| compound | symmetry | theory | result |
|---|---|---|---|
| Eu2NiH6 | I4/mmm | r2SCAN meta-GGA | average Bader charge of Eu 1.50 e; average Bader charge of Ni 0.14 e; average Bader charge of H -0.53 e |
| Sr2GeAsP | P21/m, #11 | r2SCAN+rVV10 | average Bader charge of Sr 1.42 e; average Bader charge of Ge -0.20 e; average Bader charge of As -1.45 e; average Bader charge of P -1.18 e |
| Ca2SnS3 | Immm, #71 | r2SCAN meta-GGA | average Bader charge of Ca 1.52 e; average Bader charge of Sn 1.06 e; average Bader charge of S -1.37 e |
| Ba3NpN4 | Pmn21, #31 | r2SCAN meta-GGA | average Bader charge of Ba 1.37 e; average Bader charge of Np 2.14 e; average Bader charge of N -1.57 e |
| C8H18Cl2Cu2S2 | P21/c, #14 | r2SCAN+rVV10 | average Bader charge of Cu 0.58 e; average Bader charge of C -0.05 e; average Bader charge of H 0.04 e; average Bader charge of S -0.07 e; average Bader charge of Cl -0.69 e |
| Mn3Rh5B2 | P4/mbm, #127 | r2SCAN meta-GGA | average Bader charge of Mn 0.89 e; average Bader charge of Rh -0.56 e; average Bader charge of B 0.07 e |
| Hf3Fe8Ga | R3m, #160 | r2SCAN meta-GGA | average Bader charge of Hf 1.37 e; average Bader charge of Fe -0.50 e; average Bader charge of Ga -0.13 e |
| TaV4B6 | Cmmm, #65 | r2SCAN meta-GGA | average Bader charge of Ta 1.57 e; average Bader charge of V 1.10 e; average Bader charge of B -1.00 e |